Simulation summary

compound & symmetry & case & functional & result \\
\hline
MgRuPdIn & F-43m & -2.4% biaxial strain in the (111) plane & r²SCAN & volume 15 Å³ per atom \\
Zn2Cd2Mg2SO5 & C2 & - & r²SCAN & density 4.917 g/cm³; mean distance to the nearest neighbour 2.054 Å; lattice constant a 4.893 Å; lattice constant b 14.63 Å; lattice constant c 4.869 Å; β of the conventional cell 90.24 ° \\